Simulation summary

compound & system & theory & remark & result \\
\hline
amorphous In-Zn mixed oxide with a molar In-to-Zn ratio of 1:1 & O atom (bonded to 3 In and 1 Zn; 3.57 Å from the defect) at interstitial H (charge -1; as a hydroxyl; nearest metals In at 2.7 Å, In at 2.7 Å, In at 2.9 Å, In at 3.1 Å and Zn at 3.1 Å) & r2SCAN & not checked against measurements; a learned potential made the glass; it may ionize in a larger cell; metals trap two of the electrons, and in HSE06 such forms are almost never as stable as charge +1; includes a lasting rearrangement of the glass; without the cell's charged background, about 0.2 eV higher per unit of positive charge; with the core hole its sign may differ & O 1s XPS binding energy shift (initial-state approximation) referenced to the mean of all O sites in the defect-free film -0.30 eV; initial-state contribution to the O 1s binding energy shift, referenced to the same atom with no defect present -0.16 eV \\
amorphous Ga-Zn mixed oxide with a molar Ga-to-Zn ratio of 5:1 & Ga atom (neighbours O at 1.78, 1.80 and 1.83 Å; nearest metal Ga at 2.77 Å; 1.9 Å from the defect) with the most spin in its sphere at an O vacancy (charge +1; the missing O was bonded to 2 Ga and 1 Zn; nearest metals Ga at 1.9 Å, Ga at 1.9 Å, Zn at 2.6 Å, Ga at 3.1 Å and Ga at 3.3 Å) & HSE06 on r²SCAN geometries & a learned potential made the glass; this form is never the stable one in HSE06 & spin-up minus spin-down s-electron count in the atomic PAW sphere 0.038 electrons; atomic p spin population (PAW sphere) 0.088 electrons; n$_{d}$↑ − n$_{d}$↓ in the atom's PAW sphere 0.019 electrons \\